PBEsol on r²SCAN geometries predicts that V on Cu's site in amorphous Cu50Zr50 (mean over sites) (remark: not checked against measurements; a learned potential made the glass; only 1 site gave a value; sites were chosen for an easy hop of the host's atom) has an Eb(solute–V_Cu), neighbouring pair, positive for attraction of -0.04 eV and a migration barrier into a neighboring Cu vacancy of 0.17 eV.
PBEsol on r²SCAN geometries predicts that Zn_Cu in a-Cu50Ta50 (site-averaged) (remark: not checked against measurements; a learned potential made the glass; only 2 sites gave a value; sites were chosen for an easy hop of the host's atom) has an Eb(solute–V_Cu), neighbouring pair, positive for attraction of 0.07 eV and a migration barrier into a neighboring Cu vacancy of 0.59 eV.